DFT results

formula  symmetry  case  theory  remark  midgap formation energy [eV]
rhombohedral Ba4Nb2TeO12  R3m, #160  iron dopant on a niobium site, Wyckoff site 3a, (x, y, z) = (0, 0, 0.29), atomic chemical potentials minimizing the defect formation energy  r²SCAN with HSE06 band edges  -  0.64
monoclinic Fr2ZrW3O12  C2, #5  niobium dopant on a zirconium site, Δμ at the growth limit of lowest defect ΔH_f  r²SCAN with HSE06 band edges  further charges may be stable  -1.71
M-yttrium niobate  -  tungsten dopant on a niobium site, Δμ at the growth limit of lowest defect ΔH_f  r²SCAN with HSE06 band edges  -  -1.04
monoclinic Zn4V2O9  P21, #4  aluminum dopant on a zinc site, Wyckoff site 2a, (x, y, z) = (0.28, 0.7, 0.39), atomic chemical potentials minimizing the defect formation energy  r²SCAN with HSE06 band edges  further charges may be stable  -0.19